Simulation summary

crystal  symmetry  theory  G [GPa]  Young's modulus of elasticity [GPa]
Ir<sub>2</sub>CoO<sub>4</sub>  No. 227  r2SCAN+U  50  139